* P2S (P21/m): HSE06+D3(BJ) computed minimum direct band gap 1.056 eV
* RhRu3 (P6_3/mmc): SevenNet-l3i5 (machine-learned potential) cell volume per atom 14.0 Å3/atom
* ordered RbZnP0.5As0.5 (P-6m2), at the lattice parameters of K2Zn2PAs: M06-SX computed minimum direct band gap 1.478 eV
* Ru2C (Pnnm): HSE06 cell volume per atom 11.1 Å3/atom
* CdBr2 (P3m1): rVV10 computed bandgap 2.35 eV [expt.: CdBr2 (R-3m): band gap 4.5 eV]
* RbHSe (P21/m): HSE06 average nearest-neighbor distance at the 10-coordinate Rb site 3.500 angstrom
* Cd4Hg2S4TeSe (P1), biaxial ε_∥ = +1.5%, (001) plane: r2SCAN maximum first-shell bond length around cadmium 2.821 angstrom, lattice strain perpendicular to the (001) planes -1.461 %
* Ca2CuO3 (Immm), +1.5% uniaxial strain along [001]: PBEsol average DOS within approximately ±0.2 eV of the Fermi level 0.121 states/eV per atom, strain energy 1.752 meV atom⁻¹, uniaxial normal stress (compression negative) 3.052 GPa
* orthorhombic Sb2Se3, biaxial ε_∥ = -1%, (100) plane: rVV10 strain energy 1.171 meV atom⁻¹, average in-plane normal stress (+ tensile, − compressive) -0.660 GPa
* Zr2ZnIn (P4/mmm): HSE06 computed bandgap 0.00 eV
* Cr2Ni (Fmmm), at the lattice parameters of Nb2Ni: HSE06 average DOS within approximately ±0.2 eV of the Fermi level 0.773 states/eV per atom, average v_F 3.471 10⁵ m/s
* AgCu4 (I4/m): HSE06 computed bandgap 0.00 eV